## sapphire (Al2O3), Mg substituting for Al complexed with C substituting for O, charge -1, spin 1, about C1 symmetry, nucleus: O with 3 Al at 1.81 to 1.99 Å and 1 Mg at 2.08 Å, 2.65 Å from the atom with the most spin
PBEsol on HSE06 geometries results
¹⁷O hyperfine coupling (Axx + Ayy + Azz)/3: -14.2 MHz
¹⁷O anisotropic hfi parameter (A∥ − a)/2: -5.33 MHz
e²qQ/h for ¹⁷O: 2.41 MHz
atomic spin population (Voronoi partitioning): 0.065 electrons

## initially bare β-Si3N4(10-10), then modified (added HF: 6.8 per nm²), recoil ejection of SiF2 from the surface, kick along the outward normal to the group SiF2 as a whole, which has 2 Si-N bonds to the surface and whose Si lies 2.26 Å below the highest atom, 1.32 nm² cell at 0 K
DFT (r2SCAN) results
remark: not checked against measurements
frozen-fragment dissociation energy for loss of neutral SiF2: 8.16 eV

## In2O3 with an amorphous structure, In atom (bonded to 5 O and 1 H; to 6 O without the defect; 2.20 Å from the defect) at an O vacancy holding one H (charge +1; as H on metal; the missing O was bonded to 4 In; nearest metals In at 2.0 Å, In at 2.1 Å, In at 2.2 Å, In at 2.9 Å and In at 3.5 Å)
DFT (r2SCAN) results
remark: such values missed their lab check, which had only other elements; a learned potential made the glass
¹¹⁵In quadrupole coupling C_Q (eQV_zz/h): -216 MHz
asymmetry ηQ of the quadrupole coupling tensor: 0.53

## (010) facet of YF3, ligand transfer F* + HCl → Cl* + HF, which hands Cl to a top Y atom (originally bonded to 8 F), 1.66 nm² cell
r2SCAN+rVV10 results
zero-point correction to the activation barrier from the adsorbed state: 0.00 eV
ΔZPE‡ (separated reactants → TS): 0.06 eV
ΔZPE of adsorption before reaction: 0.06 eV
zero-point energy correction to the reaction energy, from separated reactants to separated products: 0.05 eV

## Pt(CO)* → Pt* + CO* on the Pt(111) surface
harmonic transition-state theory on optB88-vdW//rev-vdW-DF2 results
remark: the same calculation in rev-vdW-DF2 missed its lab check on barriers
log10(kf/s⁻¹) at 200 °C: 6.1
log10(kf/s⁻¹) at 300 °C: 7.2
log10(kf/s⁻¹) at 400 °C: 8.0
log10 of the reverse rate constant in s⁻¹ at 300 °C, per site at unit coverages: 10.7

## monoclinic HfO2 in P21/c, N on O's site next to Ti on Hf's site, charge 0, spin 1/2, on the O site with 3 Hf at a mean 2.08 Å, about C1 symmetry, nucleus: Hf with 6 O at 2.02 to 2.27 Å and 1 N at 2.22 Å, 2.22 Å from the atom with the most spin
r2SCAN on HSE06 geometries results
remark: this charge is never the stable one
atomic spin population (Voronoi partitioning): -0.007 electrons

## the reaction Ni(C2H4)Cl* → NiCl* + C2H4* on Al-terminated NiAl(100)
harmonic transition-state theory on optB88-vdW//rev-vdW-DF2 results
remark: the same calculation in rev-vdW-DF2 missed its lab check on barriers
log10(kf/s⁻¹) at 200 °C: 7.3
log10(kf/s⁻¹) at 300 °C: 8.4
log10(kf/s⁻¹) at 400 °C: 9.1
log10 of the reverse rate constant in s⁻¹ at 300 °C, per site at unit coverages: 5.6

## AlSb in F-43m, C substituting for Al, charge -1, no free-carrier scattering, 1e20 defects/cm³
r2SCAN + T-matrix and Boltzmann transport results
remark: this method missed its lab check on dopants that give free carriers; the defect's scattering is probably a little low
mode-averaged phonon-defect scattering rate at ν = 0.5 THz: 0.090 ns⁻¹
mode-averaged phonon-defect scattering rate at ν = 1 THz: 1.8 ns⁻¹
mode-averaged phonon-defect scattering rate at ν = 1.5 THz: 16 ns⁻¹
mode-averaged phonon-defect scattering rate at ν = 2 THz: 27 ns⁻¹
mode-averaged phonon-defect scattering rate at ν = 3 THz: 17 ns⁻¹

## cleavage of the Si–N bond of the silicon nitride cluster model SiF3-NHSiF3 by HF in aqueous solution, 3 further explicit waters, etchant at 1 mol/L, associative path
LC-ωPBE-D3(BJ)/SMD//B3LYP-D4 results
remark: this method missed its lab check
Gibbs free energy of the reactant complex relative to the separated reactants at 25 °C: 23.4 kJ mol⁻¹
G_rel of the 1st TS (Si–F formation with 2-fold H transfer, 25 °C, separated reactants as reference): 27.7 kJ mol⁻¹
relative Gibbs energy of intermediate 1 (adduct, 25 °C, separated reactants = 0): -23.4 kJ mol⁻¹
relative free energy of TS2 at 25 °C (Si-O bond formation, separated reactants taken as zero): 10.9 kJ mol⁻¹
relative Gibbs energy of the adduct INT2 (25 °C, separated reactants as zero): 6.7 kJ mol⁻¹
Gibbs energy of the third reaction intermediate (adduct) minus the summed Gibbs energies of the individual reactants at 25 °C: -38.6 kJ mol⁻¹

## the reaction SiH2I2* → SiH2I* + I* on Si-terminated tetragonal MoSi2(112) precovered with 14.5 F per nm², 1.24 nm² cell
harmonic transition-state theory on r2SCAN+rVV10//rev-vdW-DF2 results
remark: the same calculation in rev-vdW-DF2 missed its lab check on clean surfaces' barriers; the surface itself rearranges; an adsorbed state may be short-lived; the layer has a lower arrangement that the search missed; the layer rearranges into a higher form than its reference, and a lower one may exist; may include a further rebuilding of the surface; only an estimate, as no saddle converged
log10(kf/s⁻¹) at 200 °C: -42.7
log10(kf/s⁻¹) at 300 °C: -33.2
log10(kf/s⁻¹) at 400 °C: -26.5

## N on O's site with added H near the interface of amorphous HfO2 on amorphous In2O3, 0.6 Å into the amorphous In2O3 from interface 1
hybrid DFT (HSE06) results
remark: one site in one model; includes a wider rearrangement of the stack; the passivant doesn't stay bonded at the defect; an unsure charge correction; its depth differs with its charge; not checked against measurements
detachment energy of hydrogen as a free atom, with the charge state staying at +4: 3.03 eV

## amorphous Ga-Zn mixed oxide with a molar Ga-to-Zn ratio of 2:1, O atom (bonded to 3 Ga; 2.84 Å from the defect) at an O vacancy (charge +2; the missing O was bonded to 2 Ga and 1 Zn; nearest metals Zn at 1.9 Å, Ga at 2.5 Å, Ga at 2.8 Å, Ga at 2.8 Å and Ga at 3.2 Å)
HSE06 on r2SCAN geometries results
remark: such values missed their lab check; a learned potential made the glass
¹⁷O quadrupole coupling constant (C_Q): 6.36 MHz

## amorphous indium gallium zinc oxide with an atomic ratio of In:Ga:Zn = 3:2:1, Ga atom (bonded to 4 O; 3.31 Å from the defect) at an O vacancy holding one H (charge +1; as H on metal; the missing O was bonded to 2 In, 1 Ga and 1 Zn; nearest metals Ga at 1.9 Å, Zn at 2.1 Å, In at 2.3 Å, In at 2.7 Å and In at 3.2 Å)
HSE06 on r2SCAN geometries results
remark: such values missed their lab check; a learned potential made the glass; the sign means little, as η is near 1
⁷¹Ga quadrupole coupling constant (C_Q): 19.5 MHz

## gaseous Ge(hmds)(OH), name: (bis(trimethylsilyl)amido)(hydroxo)germanium
G0W0@ωB97X-D3(BJ)//ωB97X-D3(BJ) results
binding energy of occupied level 19, counted from the highest, with levels of like energy grouped: 17.5 eV

## GaSb in F-43m, in shear on (001) along [100], other stresses relaxed
DFT (PBEsol) results
shear stress (true) at 21% applied shear strain: 6.05 GPa
shear stress (true) at 22.6% applied shear strain: 6.11 GPa
shear stress (true) at 24.5% applied shear strain: 6.03 GPa
shear stress (true) at 28% applied shear strain: 5.29 GPa

## gas-phase reaction LaCp2(iBu) → LaCp2 + iBu
a collision-limit estimate on CCSD(T)//PBE0-D3(BJ) results
remark: not checked against measurements; a large T1 diagnostic
upper bound on log10(k∞/s⁻¹) at 200 °C: -9.6
upper bound on log10(k∞/s⁻¹) at 300 °C: -4.3
upper bound on log10(k∞/s⁻¹) at 400 °C: -0.6

## OH-terminated amorphous Ta2O5 (4.7 OH nm⁻²), O atom (in C7H12HfNO; bonded to H and Hf, and to Ta of the surface) of the adsorbed product of the step O-Hf(C5H5)(NMe2)2* + H2O → O-Hf(C5H5)(NMe2)(OH)* + HNMe2 (earlier: HfCp(NMe2)3 binds at O-H and loses NMe2 as HNMe2), coverage 0.79 per nm²
r2SCAN+rVV10 results
remark: one small patch, and a learned potential made the glass; the surface is metastable, as it has a lower form; the product may have lower forms
O–H bond length: 0.96 Å
O–Hf bond length: 2.08 Å
r(O_ads–Ta_surf): 2.21 Å
height above the topmost non-hydrogen atom of the adsorbate-free surface: -1.5 Å

## amorphous Ga-Zn oxide (Ga:Zn = 1:1), H atom (of a hydroxyl; nearest O at 0.968 and 2.36 Å; its O has Ga at 1.83 Å (which has 4 O), Ga at 2.04 Å (5 O)) at an O vacancy holding two H (charge +2; as one H on metal and a hydroxyl; the missing O was bonded to 2 Ga and 1 Zn; nearest metals Ga at 1.7 Å, Ga at 1.9 Å, Zn at 2.3 Å, Zn at 2.7 Å and Ga at 3.4 Å)
LAK on r2SCAN geometries results
remark: such values missed their lab check, which had only other elements; a learned potential made the glass
²H quadrupole coupling constant C_Q: 0.290 MHz
asymmetry ηQ of the quadrupole coupling tensor: 0.09

## surface reaction RuH2_ads → RuH_ads + H_ads on RuAl(110), Al/Ru termination
harmonic transition-state theory on optB88-vdW//rev-vdW-DF2 results
remark: the same calculation in rev-vdW-DF2 missed its lab check on barriers
log10(kf/s⁻¹) at 200 °C: 10.5
log10(kf/s⁻¹) at 300 °C: 10.9
log10(kf/s⁻¹) at 400 °C: 11.3
log10 of the reverse rate constant in s⁻¹ at 300 °C, per site at unit coverages: 9.2

## diamond (C), C self-interstitial complexed with substitutional Ge, charge +1, spin 1/2, about C1 symmetry, nucleus: C with 3 C at 1.30 to 1.44 Å, part of the defect and with the most spin
hybrid DFT (HSE06) results
principal ¹³C hyperfine coupling constant of smallest magnitude: 44.6 MHz
principal ¹³C hyperfine coupling constant of intermediate magnitude: 47.7 MHz
¹³C hyperfine tensor eigenvalue with the largest absolute value: 234 MHz
core spin-polarisation contribution to the ¹³C Fermi contact term: -72.7 MHz

## surface-bound CH3CHCH3 on aluminum-terminated Ni2Al3(10-11)
r2SCAN+rVV10//rev-vdW-DF2 results
remark: the same calculation in rev-vdW-DF2 missed its lab check
formation energy referenced to gas-phase CH4 and H2: 1.22 eV

## GaN in F-43m, in shear on (111) along [1-10], other stresses relaxed
DFT (PBEsol) results
shear stress (true) at 1.4% applied shear strain: 1.07 GPa
shear stress (true) at 3.5% applied shear strain: 2.66 GPa
shear stress (true) at 7% applied shear strain: 5.20 GPa
shear stress (true) at 10.5% applied shear strain: 7.50 GPa
shear stress (true) at 14% applied shear strain: 9.50 GPa
shear stress (true) at 17.5% applied shear strain: 11.2 GPa

## w-AlN, Y substituting for Al complexed with Hf substituting for Al, in its lowest form at each charge
DD-r2SCAN results
remark: its two charges lie on unlike sites or axes; not checked against measurements
ε(0/-) − Ev: 5.70 eV
pressure derivative of the (0/-1) level position above the valence-band maximum: 4 meV/GPa
pressure coefficient of the (0/-1) transition level relative to the conduction band, as depth below the CBM: 40 meV/GPa

## amorphous indium gallium zinc oxide with an atomic ratio of In:Ga:Zn = 2:1:1, In atom (bonded to 6 O; 3.97 Å from the defect) at an O vacancy holding one H (charge +1; as H on metal; the missing O was bonded to 1 In, 2 Ga and 1 Zn; nearest metals Ga at 1.8 Å, Zn at 1.8 Å, In at 2.2 Å, Ga at 2.9 Å and In at 3.7 Å)
DFT (r2SCAN) results
remark: not checked against measurements; a learned potential made the glass; without the cell's charged background, about 0.2 eV higher per unit of positive charge; with the core hole its sign may differ
In 1s binding energy shift without final-state effects, relative to the In average in the defect-free film: -0.37 eV
In 1s BE shift (initial state only, same atom, defective minus pristine): -0.25 eV

## amorphous Al2O3 film on amorphous SiO2, O vacancy (charge 0; 5.2 Å into the amorphous Al2O3 from the interface; nearest its centre are Al at 1.9 Å, Al at 2.1 Å and Al at 2.1 Å) in a stack
PBEsol on HSE06 geometries results
remark: atoms' shifts narrowly missed their lab check; one small model of the interface
change in initial-state Al 2p binding energy caused by the defect at one atom 3.0 Å from its centre: -0.07 eV
change in initial-state O 1s binding energy caused by the defect at one atom 3.1 Å from its centre: -0.22 eV
change in initial-state O 1s binding energy caused by the defect at one atom 3.2 Å from its centre: 0.10 eV
change in initial-state Al 2p binding energy caused by the defect at one atom 3.3 Å from its centre: 0.09 eV
change in initial-state O 1s binding energy caused by the defect at one atom 3.3 Å from its centre: -0.02 eV

## 6-atom Pd cluster on a free-standing MoS2 monolayer with 1/16 of the top-layer S atoms removed, lowest form found, unreacted with the surface
rev-vdW-DF2 results
remark: the same calculation in r2SCAN+rVV10 missed its lab check
E_f/atom, referenced to the bulk metal: 0.93 eV
mean adsorption energy per atom relative to free atoms (positive = exothermic): 3.09 eV

## antipolar Pbca ZrO2 (211) slab in vacuum (5 cation layers), indexed on a 10.1 × 5.3 × 5.1 Å cell, with 3 HF taken up on each face per 91 Å² cell
PBEsol on r2SCAN+rVV10 geometries results
remark: not checked against measurements; sensitive to the arrangement of H
abs. face-to-face vacuum-level offset: 0.00 eV

## a shorted capacitor of polar (Pca21) Hf0.5Zr0.5O2 (001) between Pd(110) electrodes, 8 cation planes thick, ordered alloy, fcc Pd strained to fit the film, abrupt single-domain model, polarization counted from cubic fluorite
spin-polarized r2SCAN+rVV10 on geometries relaxed without spin results
remark: the same calculation in HSE06 missed its lab check; an electrode reconstructed
electron SBH at the interface on the tail side of the polarization vector: 2.53 eV
conduction-band offset from the electrode Fermi level (P toward the interface): 3.01 eV
hole SBH at the interface on the tail side of the polarization vector: 2.07 eV
hole SBH at the interface on the head side of the polarization vector: 1.60 eV

## O vacancy near the interface of amorphous Al2O3 on one-layer MoS2, 2.8 Å into the amorphous Al2O3 from interface 2, at a site bonded to 3 Al
HSE06+D3(BJ) results
remark: one site in one model; one charge is only metastable; includes a wider rearrangement of the stack; this method missed its lab check
E(+1/0) − Ev, 1L-MoS2: 2.48 eV
(+1/0) charge transition level relative to the monolayer MoS2 CBM, measured downward: -0.36 eV
thermodynamic transition level ε(+1/0) relative to the valence band maximum of amorphous Al2O3: 3.48 eV
conduction band minimum of amorphous Al2O3 minus the (+1/0) charge transition level: 1.96 eV

## α-cristobalite SiO2(101) with a single-silanol density of 4.9 nm⁻², band of the Si-H stretch of SiH bonded to two N and O (one mode per cell) at the reacting site after the step Hf-O-H* + SiH(NMe2)3 → Hf-O-SiH(NMe2)2* + HNMe2 (earlier: HfCl4 binds at O-H and loses Cl as HCl, then H2O replaces the grafted group's Cl with OH, releasing HCl (three times)), 1.6 nm² cell
DFT (PBEsol) results
remark: such values missed their lab check in r2SCAN+rVV10; the product may have lower forms
harmonic vibrational frequency: 2158 cm^-1

## diamond cubic Si in Fd-3m, Al on Si's site next to Al on Si's site, net spin 1 μB at charge -1 and 0 μB at charge -2
DD-r2SCAN results
remark: the pair isn't bound at some charges; such values missed their lab check
PL FWHM (0 K, hole capture, initial charge -2): 0.17 eV

## the gas-phase ion-pair formation e⁻ + SH(NMe2) → SH⁻ + NMe2⁺ (rearranged) + e⁻
CCSD(T)//ωB97X-D3(BJ) results
remark: not checked against measurements
thermochemical reaction threshold ΔE(0 K): 6.01 eV